{"compound": "TiTe3Se", "space_group": "Ama2", "system": "lattice fixed to that of HfTe3Se", "method": "optB88-vdW", "mean density of states in a window of roughly ±0.2 eV centred on E_F [states/eV per atom]": 0.293}
{"compound": "AsTe", "space_group": "Fm-3m", "system": "-0.5% uniaxial strain along [001]", "method": "HISS+SOC", "mean density of states in a window of roughly ±0.2 eV centred on E_F [states/eV per atom]": 0.444, "mean carrier speed at the Fermi energy [10⁵ m/s]": 16.48, "elastic strain energy [meV atom⁻¹]": 0.269, "uniaxial stress (tension positive) [GPa]": -0.715}
{"compound": "rhombohedral phosphorus", "system": "under uniaxial strain of +1% in the [1-100] direction, other dimensions fixed", "method": "rev-vdW-DF2", "mean density of states in a window of roughly ±0.2 eV centred on E_F [states/eV per atom]": 0.132, "elastic strain energy [meV atom⁻¹]": 0.800, "uniaxial stress (tension positive) [GPa]": 1.655}
{"compound": "TiVMo2N4", "space_group": "P3m1", "method": "rSCAN", "mean density of states in a window of roughly ±0.2 eV centred on E_F [states/eV per atom]": 0.461}
{"compound": "1T-platinum diselenide", "space_group": "P-3m1", "system": "-1% [11-20] uniaxial strain", "method": "DFT (LDA)", "mean density of states in a window of roughly ±0.2 eV centred on E_F [states/eV per atom]": 0.280, "mean carrier speed at the Fermi energy [10⁵ m/s]": 4.567, "elastic strain energy [meV atom⁻¹]": 0.767, "uniaxial stress (tension positive) [GPa]": -1.203}
{"compound": "Ag4Al", "space_group": "R-3m", "system": "lattice fixed to that of Ag4Sn", "method": "BEEF-vdW", "mean density of states in a window of roughly ±0.2 eV centred on E_F [states/eV per atom]": 0.318}
{"compound": "Ba2RuPdZn", "space_group": "Imm2", "method": "DFT (r2SCAN)", "mean density of states in a window of roughly ±0.2 eV centred on E_F [states/eV per atom]": 0.497}
{"compound": "Hf2CSe MAX phase", "system": "(0001)-plane biaxial strain: +1.6%", "method": "DFT (PBEsol)", "mean density of states in a window of roughly ±0.2 eV centred on E_F [states/eV per atom]": 0.175, "elastic strain energy [meV atom⁻¹]": 7.579, "average in-plane stress (σ_xx + σ_yy)/2 (tensile > 0) [GPa]": 5.025}